Calculated properties

perovskite-type SrHfO3 incorporating 1 Sc on the Hf sublattice and 1 H in the interstices per 8 formula units, lowest arrangement found, stress-free, space group P1; DFT (LDA) (remark: not checked against measurements); calculated band gap 4.09 eV
tetragonal HfO2:Ti (P42/nmc, Ti at 6.25% of cations), clamped to the polar phase's (111) plane at +3% biaxial strain, in its own lowest orientation, one quasi-random Hf30Ti2O64 cell; DFT-r2SCAN (remark: not checked against measurements; the tetragonal cell is distorted, and is tetragonal only on average); calculated band gap (counting any defect levels) 3.63 eV
periodic (110) heterostructure of alternating SrTiO3 and CaTiO3 perovskite layers, 1 and 1 cation planes in turn, stress-free, space group P42mc; DD-PBE0 on r²SCAN+rVV10 geometries (remark: not checked against measurements); calculated band gap 3.76 eV
B4 Zn0.67Mg0.33O with 4.17 uncompensated O vacancies per 100 O sites, stress-free, one quasi-random Zn32Mg16O46 cell; DFT-HSE06 (remark: this method missed its lab check); calculated band gap (counting any defect levels) 2.89 eV
polar orthorhombic (Pca21) ZrO2 with Y on 6.25% of the cation sites and Ta on 6.25% of the cation sites, (001) film at 0% biaxial strain, one quasi-random Zr28Y2Ta2O64 cell, uniform polarization reversal through the tetragonal structure; HSE06 on r²SCAN+rVV10 geometries; calculated band gap (at the transition state) 5.47 eV
Ga/Nb co-doped orthorhombic Pbcn Hf0.5Zr0.5O2 with 12.5% Ga and 12.5% Nb on the cation sites, stress-free, one quasi-random Hf12Zr12Ga4Nb4O64 cell; HSE06 on r²SCAN+rVV10 geometries (remark: not checked against measurements); calculated band gap (counting any defect levels) 4.82 eV
an SnS-type monolayer of GeS, at -1% biaxial strain, relaxed from a polar start; HSE06 on r²SCAN+rVV10 geometries (remark: not checked against measurements); calculated band gap 2.33 eV
180° ferroelectric domain wall lying in the (31-40) plane of wurtzite GaN, an IDB* with a kink every 3½ cells, whose step moves those kinks, at +1% biaxial strain across the polar axis; r²SCAN+rVV10 (remark: not checked against measurements; small changes of the gap are unreliable); calculated band gap (of a single domain, on the supercell's k-mesh) 2.26 eV; calculated band gap (with the walls, on the supercell's k-mesh) 2.24 eV; valence band edge relative to a single domain's 0.05 eV; conduction band edge relative to a single domain's 0.02 eV
wurtzite GaN containing 33.3 at.% indium relative to total cations, stress-free, one quasi-random Ga32In16N48 cell; HSE06 on r²SCAN+rVV10 geometries (remark: this method missed its lab check); calculated band gap (counting any defect levels) 2.11 eV
Ca-doped polar orthorhombic (Pca2_1) ZrO2 with Ca on 3.12% of cation sites, compensating vacancies on 1.56% and uncompensated vacancies on 3.12% of the O sites, stress-free, one quasi-random Zr31CaO61 cell; DFT-HSE06 (remark: not checked against measurements); calculated band gap (counting any defect levels) 2.15 eV
halite-structured Al0.67Sc0.33N with a cation-site Ca occupancy of 18.8% and compensating nitrogen vacancies making up 6.25% of the N sublattice, stress-free, one quasi-random Al23Sc16Ca9N45 cell; HSE06 on r²SCAN+rVV10 geometries (remark: this method missed its lab check); calculated band gap (counting any defect levels) 1.78 eV
Sc-substituted wurtzite AlN (25% of all cation sites) with substitution limited to every second c-plane cation layer, stress-free, Al36Sc12N48 cell; DFT-r2SCAN (remark: the same calculation in HSE06 missed its lab check); calculated band gap (counting any defect levels) 3.95 eV
wurtzite-structure AlN, (0001) film at -2% biaxial strain, uniform polarization reversal through the layered hexagonal structure; HSE06 on r²SCAN+rVV10 geometries; calculated band gap (at the transition state) 5.12 eV
boron-doped GaN, hexagonal BN-like polymorph with planarity enforced, 4.17% cation-site doping, clamped to the wurtzite phase's (0001) plane at -3% biaxial strain, one quasi-random Ga46B2N48 cell; r²SCAN+rVV10 (remark: the same calculation in HSE06 missed its lab check); calculated band gap (counting any defect levels) 2.08 eV
scandium-doped GaN, hexagonal BN-like polymorph with planarity enforced, 33.3% cation-site doping, clamped to the wurtzite phase's (0001) plane at +1% biaxial strain, one quasi-random Ga32Sc16N48 cell; HSE06 on r²SCAN+rVV10 geometries (remark: this method missed its lab check); calculated band gap (counting any defect levels) 3.14 eV
monoclinic (P21/c) HfO2 with Y on 12.5% of the cation sites and compensating vacancies on 3.12% of the O sites, with the dopants filling adjacent cation planes in turn, normal to the polar phase's c axis, stress-free, Hf28Y4O62 cell; DFT-HSE06 (remark: not checked against measurements); calculated band gap (counting any defect levels) 5.22 eV
wurtzite AlN co-doped with Ca (16.7% of cation sites) and Ti (16.7% of cation sites), (0001) film at -2% biaxial strain, one quasi-random Al32Ca8Ti8N48 cell; HSE06 on r²SCAN+rVV10 geometries (remark: this method missed its lab check); calculated band gap (counting any defect levels) 2.46 eV
tetragonal (P42/nmc) HfO2 with La on 12.5% of the cation sites and compensating vacancies on 3.12% of the O sites, stress-free, one quasi-random Hf28La4O62 cell; HSE06 on r²SCAN+rVV10 geometries (remark: not checked against measurements; the tetragonal cell is distorted, and is tetragonal only on average; nearer to cubic than to tetragonal); calculated band gap (counting any defect levels) 5.59 eV
oxygen-doped wurtzite GaN (6.25% of the anion sites) with 2.08% compensating cation vacancies, stress-free, Ga47N45O3 cell, uniform polarization reversal through the layered hexagonal structure; HSE06 on r²SCAN+rVV10 geometries; calculated band gap (at the transition state) 2.82 eV
orthorhombic calcium tin oxide Ca2SnO4 (Pbca); DD-PBE0 on r²SCAN+rVV10 geometries; calculated band gap 5.62 eV [measured: Ca2SnO4 (Pbam): band gap = 5.05 eV]
silicon-doped wurtzite GaN (6.25% of the cation sites) with 2.08% compensating cation vacancies, stress-free, one quasi-random Ga44Si3N48 cell; DFT-HSE06 (remark: this method missed its lab check); calculated band gap (counting any defect levels) 2.24 eV
wurtzite Ga0.75Sc0.25N with Y on 8.33% of the cation sites, stress-free, one quasi-random Ga32Sc12Y4N48 cell, uniform polarization reversal through the layered hexagonal structure; HSE06 on r²SCAN+rVV10 geometries; calculated band gap (at the transition state) 2.58 eV
AlN:Zn,Ta (33.3 and 16.7 cat%, respectively), layered hexagonal structure with the layers fixed flat, stress-free, one quasi-random Al24Zn16Ta8N48 cell; HSE06 on r²SCAN+rVV10 geometries (remark: this method missed its lab check); calculated band gap (counting any defect levels) 2.27 eV
wurtzite AlN containing 4.17 at.% ytterbium relative to total cations, stress-free, one quasi-random Al46Yb2N48 cell; HSE06 on r²SCAN+rVV10 geometries (remark: this method missed its lab check; 4f levels left out); calculated band gap (counting any defect levels) 5.45 eV
TiO2 in the rutile structure with Dy on 1 of the Ti sites and H on 1 of the interstitial sites in 8 formula units, lowest arrangement found, stress-free, space group P1; DD-PBE0 on r²SCAN+rVV10 geometries (remark: not checked against measurements; 4f levels left out); calculated band gap 3.63 eV
wurtzite AlN with Sc on 16.7% of the cation sites, (0001) film at -3% biaxial strain, one quasi-random Al40Sc8N48 cell, lowest unconstrained path found for polarization reversal in 48 formula units; HSE06 on r²SCAN+rVV10 geometries; calculated band gap (at the transition state) 4.75 eV
Ce-doped monoclinic HfO2 (P21/c) with 6.25% of cation sites substituted, stress-free, one quasi-random Hf30Ce2O64 cell; DFT-HSE06 (remark: not checked against measurements); calculated band gap (counting any defect levels) 4.18 eV
Si-doped monoclinic ZrO2 (P21/c) with 6.25% of cation sites substituted, clamped to the polar phase's (001) plane at -3% biaxial strain, in its own lowest orientation, one quasi-random Zr30Si2O64 cell; DFT-r2SCAN (remark: not checked against measurements); calculated band gap (counting any defect levels) 4.16 eV
a parallel bilayer of ZrS2 on GaSe in AbbA CaB stacking, sites lettered from the bottom, anions in capitals, strained to a common lattice; r²SCAN+rVV10 (remark: not checked against measurements); calculated band gap 0.79 eV
wurtzite Al0.67Sc0.33N containing 16.7 at.% boron relative to total cations, (0001) film at -1% biaxial strain, one quasi-random Al24Sc16B8N48 cell; HSE06 on r²SCAN+rVV10 geometries (remark: this method missed its lab check); calculated band gap (counting any defect levels) 3.38 eV
polar Pca2₁ phase of HfO2 with 6.25 cat.% V and N on 3.12% of anion sites, stress-free, one quasi-random Hf30V2O62N2 cell; DFT (LDA) (remark: not checked against measurements); calculated band gap (counting any defect levels) 2.09 eV
antipolar Pbca-Hf0.5Zr0.5O2 with 6.25% of the host cations replaced by lanthanum and 1.56% of the oxygen sites left vacant to compensate, clamped to the polar phase's (001) plane at -3% biaxial strain, in its own lowest orientation, one quasi-random Hf15Zr15La2O63 cell; HSE06 on r²SCAN+rVV10 geometries (remark: not checked against measurements); calculated band gap (counting any defect levels) 5.17 eV